| formula | case | functional | remark | d_Ge-F (new bond, product) [angstrom] | d_Si-F (new bond, product) [angstrom] |
|---|---|---|---|---|---|
| Si0.5Ge0.5(100) 2×1 with a single F bonded to each dimer atom | etch step (*Si)2(*SiF)GeF + F2(g) → (*Si)2GeF2 + *SiF2 (F2 breaking the Ge-Si dimer bond), bonded neighbors of one Ge in the initial state: F (1.74 Å), Si (2.40 Å), Si (2.41 Å), Si (2.46 Å), lateral cell area 1.22 nm² | r2SCAN+rVV10 | one random arrangement of the alloy | 1.72 | 1.58 |